{"formula": "monoclinic Au₂Pb", "sg": "C2/m", "case": "substitutional silver on the gold site (Ag_Au) (6-fold site), +2.4% biaxial strain in the (110) plane, 1/24 doping", "xc": "DFT (PBEsol)", "unit-cell parameter b [angstrom]": 5.759}
{"formula": "triclinic ordered Si₀.₇₅Ge₀.₂₅O₂", "sg": "P1", "xc": "DFT (PBEsol)", "remark": "doubtful", "unit-cell parameter b [angstrom]": 7.088, "lattice constant c [angstrom]": 7.220, "average distance d_avg from Ge to the 4 nearest atoms [angstrom]": 1.747}
{"formula": "orthorhombic ordered Ga₀.₇₅Al₀.₂₅As", "sg": "I222", "case": "at a (100) biaxial strain of +0.5%", "xc": "DFT (PBEsol)", "unit-cell parameter b [angstrom]": 5.717, "lattice constant c [angstrom]": 11.44}
{"formula": "germanium arsenide", "case": "substitutional aluminum on the germanium site (Al_Ge) (site 3 of 3) in a sheet, 16.7% Al doping", "xc": "r2SCAN meta-GGA", "remark": "doubtful", "unit-cell parameter b [angstrom]": 21.95}